- cubic boron arsenide (space group #216): BLYP orientationally averaged electronic relative permittivity εr,∞ 9.753, mean long-wavelength refractive index 3.123, birefringence n∥ − n⊥ relative to the optic axis 0.000 [observed: refractive index 3.29 (zincblende, 298 K)]